First-principles data

| crystal | space group | case | functional | remark | result |
|---|---|---|---|---|---|
| KLiSO4 | P31c | Zn substituting for Li, 1 in 6 | DD-r2SCANH | doubtful | calculated largest spacing between adjacent energy levels near the Fermi level 4.676 eV |
| Ba$_{2}$Au$_{4}$Ga$_{3}$Sb | P$\bar{4}$m2, tetragonal | Sn substituting for Sb, 1 out of 4 | DFT-r2SCAN | - | N(E) within ~0.4 eV of E$_{F}$ 0.455 states/eV per atom |
| Zr$_{2}$Fe$_{3}$Si | P6$_{3}$/mmc, hexagonal | - | DFT-HSE06 | - | N(E) within ~0.4 eV of E$_{F}$ 0.480 states/eV per atom; spin polarisation near the Fermi level -21.82 %; max. atomic spin moment m$_{s}$ 2.925 μ_B |
| Cu$_{9}$ZnGa$_{2}$ | P4/mmm, tetragonal | neutral Cu monovacancy (site 2 of 4), supercell size: 48 atoms, reference: pure elements | DFT-r2SCAN | - | formation enthalpy 0.8 eV |
| Zr5NiSb3 | P63/mcm | Zn substituting for Ni, 1 in 4 | DFT-PBEsol | - | substitution energy -0.1 eV |
| Sn$_{2}$GeS$_{2}$Se$_{4}$ | P3m1, trigonal | - | HSE06+D3(BJ) | - | calculated largest spacing between adjacent energy levels near the Fermi level 0.628 eV; calculated energy separation between the highest filled and lowest empty states 0.628 eV |
| ordered ZrGe$_{0.5}$Si$_{0.5}$O$_{4}$ | C2, monoclinic | - | MACE-MPA-0 (machine-learned potential) | - | E$_{form}$ -2.8 eV per atom |
| SnSi$_{10}$C | Pm, monoclinic | neutral Si monovacancy (site 7 of 10), supercell size: 48 atoms, reference: pure elements | DFT-HSE06 | doubtful: it includes the strain energy of another functional's geometry | formation enthalpy 4.2 eV |
| Fe$_{7}$Ga$_{3}$ | C2/m, monoclinic | (100) facet, d$_{slab}$ = 12.7 Å | DFT-PBEsol | - | calculated band gap E$_{g}$ 0.0 eV |
| Y$_{4}$CNSe$_{2}$ | P2/m, monoclinic | neutral native Y interstitial, 32-atom supercell | DFT-r2SCAN | - | largest host-atom relaxation distance 0.547 Å |
| NaHSe | Ama2 | neutral Na vacancy, 24-atom cell | DFT (LDA) | - | total spin magnetic moment of the cell 1 μ_B; max. atomic spin moment m$_{s}$ 0.025 μ_B |
| Sc$_{2}$AuAl$_{3}$ | P6$_{3}$/mmc, hexagonal | - | r2SCAN+SOC | - | N(E) within ~0.4 eV of E$_{F}$ 0.717 states/eV per atom |
| Na2ZnFeF6 | Amm2 | - | DFT-HSE06 | - | net spin moment 0.4 Bohr magnetons per atom |
| MgTl$_{2}$SiTe$_{4}$ | I$\bar{4}$2m, tetragonal | (100) facet, d$_{slab}$ = 4.2 Å | DFT-r2SCAN | - | surface energy σ 0.2 J/m^2 |
| TiSnS4 | P3m1 | - | r2SCAN+D3(BJ) | - | calculated largest spacing between adjacent energy levels near the Fermi level 0.650 eV; calculated energy separation between the highest filled and lowest empty states 0.650 eV |
| MgZrAl | - | (10-10) film, about 14 Å thick (on the ordered crystal's own axes), with Si for the outermost Al | DFT-HSE06 | - | E$_{vac}$ − E$_{F}$ 3.9 eV |
| Ge3P4 | P-43m | B substituting for Ge, 1 in 24 | DFT-r2SCAN | - | substitution energy 0.8 eV |
| Ca$_{2}$Pt$_{2}$Sn | Immm, orthorhombic | (100) facet, d$_{slab}$ = 8.9 Å | PET-MAD-S 1.6 (machine-learned potential) | - | surface energy σ 1.0 J/m^2 |
| Au$_{2}$Cu$_{2}$Sn | I4mm, tetragonal | - | DFT-r2SCAN | - | N(E) within ~0.4 eV of E$_{F}$ 0.282 states/eV per atom |
| Ta$_{4}$Mo | I4/mmm, tetragonal | (001) facet, d$_{slab}$ = 8.2 Å | HSEsol | - | calculated band gap E$_{g}$ 0.0 eV |
| SrSnS$_{3}$ | Cmcm, orthorhombic | - | DFT-HSE06 | - | calculated largest spacing between adjacent energy levels near the Fermi level 1.111 eV; calculated energy separation between the highest filled and lowest empty states 1.111 eV |
| Sr$_{3}$AsBi | Pmmn, orthorhombic | (100) facet, d$_{slab}$ = 4.8 Å | DFT-HSE06 | - | surface energy σ 0.6 J/m^2 |
| CsHgInCl$_{6}$ | P312, trigonal | - | DFT-r2SCAN | doubtful | hole effective mass m$_{h}$* harmonically averaged over directions 4.656 mₑ |
| KBiO2 | C2/c | (100) surface, 9.6 Å film | DFT-HSE06 | - | calculated band gap E$_{g}$ 3.1 eV |
| Ta2Si | I4/mcm | Ti substituting for Ta, 1 in 16 | DFT-r2SCAN | - | substitution energy -0.3 eV |
| Pd$_{4}$P | I4$_{1}$/a, tetragonal | - | DFT-PBEsol | - | mean atomic volume 14 Å³/atom |
| BaCaZnS$_{3}$ | Cmcm, orthorhombic | Ga substituting for Zn, 1 out of 6 | AM05 | - | calculated largest spacing between adjacent energy levels near the Fermi level 1.603 eV; calculated energy separation between the highest filled and lowest empty states 0.000 eV |
| Pt$_{4}$Pd$_{5}$Zn$_{4}$ | - | thin (110)-oriented layer, ~14 Å thick, indexed on the ordered crystal's axes, outermost Pt replaced by Ni | DFT-PBEsol | - | net spin moment 0.1 Bohr magnetons per atom |
| TaRh | Pmma | (100) surface, 20.4 Å film | r2SCAN-L | doubtful: it includes the strain energy of another functional's geometry | surface energy σ 2.2 J/m^2 |
| SrCuP | P$\bar{6}$m2, hexagonal | - | DFT-PBEsol | - | N(E) within ~0.2 eV of E$_{F}$ 0.266 states/eV per atom; mean magnitude of the group velocity on the Fermi surface 3.407 10⁵ m/s; G$_{H}$ 48.94 GPa; modulus of elasticity (Hill average) 120.5 GPa; elastic constant C$_{11}$ 165.6 GPa; elastic constant C$_{12}$ 48.65 GPa |
| Cs$_{2}$GeCl$_{4}$Br$_{2}$ | I4/mmm, tetragonal | (101) facet, d$_{slab}$ = 11.9 Å | SCAN+rVV10 | - | CBM depth below vacuum 4.3 eV |
| Nb$_{5}$Fe | P4/mmm, tetragonal | - | DFT-r2SCAN | - | N(E) within ~0.4 eV of E$_{F}$ 1.017 states/eV per atom; spin polarisation near the Fermi level 5.35 %; max. atomic spin moment m$_{s}$ 2.091 μ_B |